Task: estimate the r2SCAN+D4 result for hexagonal V$_6$MoS$_{14}$ (space group P6$_3$/m).
Answer: density 3.78 g/cm³ and states at Fermi level 0.279 per eV per atom

Task: estimate the r2SCAN+rVV10 result for monoclinic Sr$_2$CaGeI$_2$ (space group C2/m).
Answer: density 4.17 g/cm³, energy above competing phases 28 meV/atom and cohesive energy 3.51 eV/atom

Q: What does DFT-PBEsol give for orthorhombic Cs$_2$Ir$_2$PtGe$_3$ (space group Cmcm)?
A: The density is 8.71 g/cm³, the energy above competing phases is 65 meV/atom and the states at Fermi level is 0.22 per eV per atom.

Task: estimate the DFT (r2SCAN) result for tetragonal Zr$_3$CN$_2$ (space group I4/mmm).
Answer: density 7.00 g/cm³, energy above competing phases 8 meV/atom, cohesive energy 7.38 eV/atom and states at Fermi level 0.26 per eV per atom

Task: estimate the DFT (r2SCAN) result for orthorhombic Pb$_2$HfO$_6$ (space group Pbcn).
Answer: density 9.63 g/cm³, energy above competing phases 17 meV/atom and cohesive energy 5.12 eV/atom

Task: estimate the DFT (r2SCAN) result for orthorhombic BaMg$_4$Ga (space group Pmma).
Answer: density 3.08 g/cm³, energy above competing phases 37 meV/atom, cohesive energy 2.12 eV/atom and states at Fermi level 0.37 per eV per atom

Task: estimate the r2SCAN+rVV10 result for hexagonal thallium(I) orthophosphate (space group P6$_3$).
Answer: density 7.90 g/cm³, energy above competing phases -184 meV/atom and cohesive energy 4.45 eV/atom

Q: What does r2SCAN+rVV10 give for tetragonal SrPb$_4$Bi$_5$Cu$_5$O$_{10}$Se$_5$ (space group P4/n)?
A: The density is 8.71 g/cm³ and the energy above competing phases is 52 meV/atom.

Q: What does DFT (r2SCAN) give for hexagonal manganese monogermanide (space group P6$_3$/mmc)?
A: The density is 6.50 g/cm³, the energy above competing phases is 27 meV/atom, the cohesive energy is 3.68 eV/atom and the states at Fermi level is 0.27 per eV per atom.

Q: What does r2SCAN+rVV10 give for tetragonal Nb$_2$Pt$_9$B$_4$ (space group P4/mmm)?
A: The density is 14.48 g/cm³, the cohesive energy is 6.55 eV/atom and the states at Fermi level is 0.336 per eV per atom.

Task: estimate the DFT (r2SCAN) result for orthorhombic CaY$_2$O$_4$ (space group Pnma).
Answer: density 4.85 g/cm³, energy above competing phases 60 meV/atom and cohesive energy 6.72 eV/atom

Q: What does DFT (r2SCAN) give for cubic antiperovskite La$_3$AlN?
A: The density is 5.74 g/cm³, the energy above competing phases is -64 meV/atom, the cohesive energy is 4.92 eV/atom and the states at Fermi level is 0.46 per eV per atom.

Q: What does DFT (r2SCAN) give for cubic tin(IV) oxide (space group Pa$\bar{3}$)?
A: The density is 7.54 g/cm³, the energy above competing phases is 99 meV/atom and the cohesive energy is 4.75 eV/atom.
In experiments on SnO2 (tetragonal, P42/mnm), the density is 6950 kg/m³ (293 K) and the cohesive energy is 1370 kJ/mol, or 4.733 eV per atom (atomization energy at 0 K).

Q: What does DFT (r2SCAN) give for triclinic Ni$_{16}$Pt$_{15}$AuGe$_7$Si$_{24}$B (space group P1)?
A: The density is 9.89 g/cm³ and the states at Fermi level is 0.29 per eV per atom.

Task: estimate the DFT (r2SCAN) result for tetragonal K$_2$TaNbO$_6$ (space group P4mm).
Answer: density 5.80 g/cm³, energy above competing phases 2 meV/atom and cohesive energy 6.16 eV/atom

Q: What does DFT (r2SCAN) give for rhombohedral Sm$_9$Si$_2$As$_8$ (space group R$\bar{3}$m)?
A: The density is 6.96 g/cm³, the energy above competing phases is 9 meV/atom and the states at Fermi level is 0.14 per eV per atom.

Task: estimate the DFT (r2SCAN) result for hexagonal CuSc$_3$SiS$_7$ (space group P6$_3$).
Answer: density 3.41 g/cm³, energy above competing phases 88 meV/atom and cohesive energy 4.95 eV/atom

Q: What does r2SCAN+rVV10 give for tetragonal BaThSbS (space group P4/nmm)?
A: The density is 6.75 g/cm³, the energy above competing phases is 12 meV/atom, the cohesive energy is 5.37 eV/atom and the states at Fermi level is 0.41 per eV per atom.

Task: estimate the r2SCAN+rVV10 result for tetragonal K$_2$ThRu$_4$Si$_2$P$_2$ (space group I4/mmm).
Answer: density 5.39 g/cm³, cohesive energy 5.48 eV/atom and states at Fermi level 0.395 per eV per atom

Task: estimate the DFT (r2SCAN) result for monoclinic Mg$_4$W$_3$TeO$_{16}$ (space group P2).
Answer: density 6.52 g/cm³, energy above competing phases -2 meV/atom and cohesive energy 5.71 eV/atom

Task: estimate the DFT (r2SCAN) result for AlNbO3 (space group P-6m2).
Answer: density 5.50 g/cm³, energy above competing phases 0 meV/atom and cohesive energy 6.66 eV/atom

Task: estimate the DFT (r2SCAN) result for rhombohedral KLa$_4$AsTe$_4$ (space group R$\bar{3}$m).
Answer: density 5.60 g/cm³, energy above competing phases 13 meV/atom, cohesive energy 4.68 eV/atom and states at Fermi level 0.37 per eV per atom

Task: estimate the DFT-PBEsol result for triclinic discandium trisulfide (space group P$\bar{1}$).
Answer: density 3.00 g/cm³ and energy above competing phases 32 meV/atom
Experimentally, Sc2S3 (Fddd) has a density of 2.91 g/cm³.

Task: estimate the DFT (r2SCAN) result for triclinic CsCa$_2$La$_2$BiFe$_2$TiO$_{12}$ (space group P$\bar{1}$).
Answer: density 5.65 g/cm³, energy above competing phases 32 meV/atom and cohesive energy 5.71 eV/atom